Computed values

Crystal	Case	Method	a-axis κph within one 100 nm crystallite [W m-1 K-1]	κL along b in a single 100 nm grain [W m-1 K-1]	c-axis lattice thermal conductivity of a single 100 nm grain [W m-1 K-1]
ferroelectric CsH2AsO4	at 300 K	r2SCAN meta-GGA	1.7	1.6	0.71